With optB88-vdW//rev-vdW-DF2, we obtain for the dissociation of adsorbed CCHC(C)O into adsorbed CCHCC and O on Ru(10-11) (remark: the same calculation in rev-vdW-DF2 missed its lab check) an activation barrier from the adsorbed reactant of 1.17 eV.